First-principles data

ZnAgHf(100) surface in I4mm, thickness t = 7.6 Å by DFT (r2SCAN) -> work function 3.9 eV
Ni3Ta, (0001)-oriented slab, thickness ≈ 13 Å by hybrid DFT (HSE06) -> work function 5.0 eV
IrW, (110)-oriented slab, about 8 Å thick, with aluminum in place of the outermost iridium by DFT (r2SCAN) -> work function 4.2 eV
Pt3V2Se5Te5 in Cm, free-standing 2D crystal, 1L by r²SCAN+rVV10 (remark: doubtful) -> work function 4.8 eV